## Br atom loss from gaseous WCl2Br2 to form WCl2Br
B2GP-PLYP-D3(BJ)//ωB97X-D3(BJ) results
remark: not checked against measurements
BDE at 0 K: 3.40 eV